Simulation summary

| Formula | Case | Theory | Remark | Shortest pseudocubic lattice parameter [Å] | Intermediate edge length of the pseudocubic cell [Å] | Long-axis lattice parameter of the pseudocubic cell [Å] |
|---|---|---|---|---|---|---|
| monoclinic (P21/c) Hf0.5Zr0.5O2 with La on 6.25% of the cation sites and compensating vacancies on 1.56% of the O sites | clamped to the polar phase's (111) plane at -3% biaxial strain, in its own lowest orientation, one quasi-random Hf15Zr15La2O63 cell | r²SCAN+rVV10 | not checked against measurements | 5.119 | 5.146 | 5.236 |
| dysprosium-doped ZrO₂, antipolar orthorhombic phase (Pbca), 12.5% of cation sites doped, 3.12% of oxygen sites vacant as compensation | zero external stress, random alloy modelled by one Zr₂₈Dy₄O₆₂ SQS | PBEsol | not checked against measurements | 5.074 | 5.134 | 5.262 |
| P42/nmc-phase HfO₂ whose cation sites are 12.5% Sc and whose O sites are 3.12% vacant, the vacancies compensating the dopant | coherent with the (111) plane of the polar phase at +2% biaxial strain, in its own most stable orientation, one SQS supercell (Hf₂₈Sc₄O₆₂) | PBEsol | not checked against measurements; the tetragonal cell is distorted, and is tetragonal only on average | 5.058 | 5.096 | 5.167 |
| tetragonal (P42/nmc) HfO2 with Al on 12.5% of the cation sites and compensating vacancies on 3.12% of the O sites, with the dopants filling adjacent cation planes in turn, normal to the polar phase's b axis | stress-free, Hf28Al4O62 cell | LDA | not checked against measurements | 4.962 | 5.001 | 5.053 |
| tetragonal (P42/nmc) Hf0.75Zr0.25O2 with Ba on 3.12% of the cation sites and compensating vacancies on 1.56% of the O sites | stress-free, one quasi-random Hf23Zr8BaO63 cell | r²SCAN+rVV10 | not checked against measurements; the tetragonal cell is distorted, and is tetragonal only on average | 5.093 | 5.114 | 5.134 |
| tetragonal polymorph of ZrO₂ (P42/nmc) with titanium replacing 9.38% of the host cations | zero external stress, random alloy modelled by one Zr₂₉Ti₃O₆₄ SQS | LDA | not checked against measurements | 5.009 | 5.028 | 5.096 |
| polar orthorhombic (Pca21) Hf0.5Zr0.5O2 with Al on 6.25% of the cation sites and compensating vacancies on 1.56% of the O sites | clamped to the polar phase's (111) plane at +3% biaxial strain, in its own lowest orientation, one quasi-random Hf15Zr15Al2O63 cell | r²SCAN+rVV10 | not checked against measurements; the best-oriented polar phase is strongly distorted | 5.080 | 5.124 | 5.245 |
| antipolar ZrO₂ (orthorhombic, Pbca, No. 61) with site occupancies of 6.25% Gd (cation) and 3.12% F (anion) | zero external stress, random alloy modelled by one Zr₃₀Gd₂O₆₂F₂ SQS | PBEsol | not checked against measurements | 5.044 | 5.101 | 5.268 |